Computed values

formula & space group & case & theory & remark & cell spin magnetic moment [Bohr magnetons] & max. atomic spin moment m_s [Bohr magnetons] \\
\hline
NaI & #139 & Hg on the Na site, -1.2% biaxial strain in the (001) plane, 1/16 doping & PBEsol & - & 0.922 & 0.299 \\
K2As2SnS6 & #147 & neutral K-site vacancy, 33-atom supercell & TPSS & doubtful: the moment doesn't fit the electron count, so bands are partly filled on this k-mesh & 0.834 & 0.038 \\
Sn3Ge2SiN8 & #6 & S on the N site (site 1 of 8), 6.25% S-doped & r2SCAN & - & 0.958 & 0.187 \\
GeSiO4 & C2 & N substituting for O (site 2 of 5), 1 in 24 & PBEsol+D3(BJ) & - & 1 & 0.706 \\
PbFCl-type BaFCl & - & Te on the Cl site, 1 out of 8 & PBEsol & - & 1 & 0.343 \\
Ga2AlP3 & #156 & neutral P-site vacancy (next to 3 Al and 1 Ga), 24-atom supercell & LDA & doubtful: the moment doesn't fit the electron count, so bands are partly filled on this k-mesh & 0.686 & 0.128 \\
PbBr2 & P3m1 & neutral Br vacancy (site 2 of 6), 36-atom cell & LDA & doubtful: the moment doesn't fit the electron count, so bands are partly filled on this k-mesh & 0.798 & 0.234 \\
stishovite (SiO2) & #136 & N on the O site, 25% N-doped & LDA & doubtful: the moment doesn't fit the electron count, so bands are partly filled on this k-mesh & 0.852 & 0.467 \\
perovskite RbMnF3 & #221 & neutral H in an interstitial position, 30-atom supercell & PBE & - & 1 & 3.974 \\
GeSi2O6 & #5 & Bi on the Ge site, 1 out of 4 & PBEsol & - & 1 & 0.141 \\
InSc2N3 & #38 & Zn on the In site (site 1 of 2), 1 out of 4 & PBEsol & doubtful & 0.497 & 0.082 \\
AlBNP & P3m1 & neutral H interstitial, 36-atom cell & PBE+D3 & doubtful & 0.000 & 0.000 \\
In2PAs & P-4m2 & neutral In-on-As antisite, 32-atom cell & PBE & doubtful: the moment doesn't fit the electron count, so bands are partly filled on this k-mesh & 1.034 & 0.138 \\
Cd5S3Se2 & #160 & neutral Cd-site vacancy (site 2 of 5), 30-atom supercell & PBEsol+D3 & doubtful: the moment doesn't fit the electron count, so bands are partly filled on this k-mesh & 0.641 & 0.134 \\
beta-SiC & - & In on the Si site, 1 out of 27 & LDA & doubtful: the moment doesn't fit the electron count, so bands are partly filled on this k-mesh & 0.769 & 0.059 \\
Ca2SiCO6 & #155 & Lu on the Ca site, 1 out of 8 & PBE & doubtful & 0.096 & 0.002 \\
cubic WO3 & - & neutral W-site vacancy, 32-atom supercell & PBE & - & 6 & 0.739 \\
ilmenite-type LiNbO3 & R-3 & neutral Nb vacancy, 40-atom cell & PBE & - & 5 & 0.809 \\
In2GaAsSb2 & #6 & neutral In antisite on the As site (next to 2 Ga and 2 In), 24-atom supercell & rSCAN & doubtful & 0.362 & 0.026 \\
ScCuSTe & Pmm2 & Zr substituting for Sc, 1 in 8 & PBEsol & doubtful: the moment doesn't fit the electron count, so bands are partly filled on this k-mesh & 0.586 & 0.102 \\
Al4PAs3 & Pmm2 & neutral P vacancy, 32-atom cell & PBE & - & 0.990 & 0.079 \\
AgI & I-4m2 & Te substituting for I, under +3% of biaxial strain in the (001) plane, 1 in 16 & PBE & doubtful & 0.353 & 0.055 \\
Ge3SiO8 & #47 & Ga on the Ge site (site 1 of 3), 1 out of 9 & r2SCAN & doubtful & 0.223 & 0.013 \\
K2TaNbO6 & #225 & neutral K-site vacancy, 40-atom supercell & AM05 & doubtful & 0.001 & 0.000 \\
InGaAl2P4 & #160 & Cd on the Al site (site 1 of 2), 1 out of 8 & r2SCAN & doubtful: the moment doesn't fit the electron count, so bands are partly filled on this k-mesh & 0.501 & 0.055 \\
MgCdGa4O8 & #216 & neutral Cd antisite on the Ga site, 28-atom supercell & PBE & doubtful: the moment doesn't fit the electron count, so bands are partly filled on this k-mesh & 0.619 & 0.117 \\
NaBiF4 & #166 & Zn on the Bi site, 1 out of 4 & LDA & doubtful: the moment doesn't fit the electron count, so bands are partly filled on this k-mesh & 0.817 & 0.061 \\
Al3GaO6 & #146 & Sn on the Al site (site 2 of 3), 8.33% Sn-doped & PBEsol & - & 0.925 & 0.312 \\
YSc2InN4 & #119 & neutral Sc-site vacancy (site 1 of 2), 40-atom supercell at -0.75% (001) epitaxial strain & r2SCAN & doubtful: the moment doesn't fit the electron count, so bands are partly filled on this k-mesh & 1.63 & 0.408 \\
K3TaNb2O9 & #99 & neutral Nb-site vacancy (site 1 of 2), 30-atom supercell & PBEsol & doubtful: the moment doesn't fit the electron count, so bands are partly filled on this k-mesh & 4.874 & 0.853 \\
GeSiS4 & #82 & B on the Si site, 1 out of 5 & PBE & - & 1 & 0.101 \\
InGa3Al2N6 & #8 & neutral Ga-site vacancy (site 3 of 3), 36-atom supercell & PBEsol & - & 3 & 0.429 \\